Simulation summary

MACE-MPA-0 (machine-learned potential) gives NiCoCaSi$_{2}$ in P4$_{2}$/mmc, #131 a mean atomic volume of 15.2 Å3/atom. r²SCAN+D3(BJ) gives C$_{4}$H$_{12}$As$_{10}$S$_{8}$ in P$\bar{1}$, #2 (pressurized to 2 GPa) a theoretical direct gap E$_{g}$,dir of 1.646 eV.